DFT results

Task: estimate the HSE06+D3(BJ) result for SrBi₂O₄ [R3̄m] (uniaxially strained by +3% along [112̄0]).
Answer: calculated electronic band gap 3.1 eV

Q: What does hybrid DFT (HSE06) give for Tl₂MnSnSe₄ [I4̄2m]?
A: The calculated electronic band gap is 1.2 eV.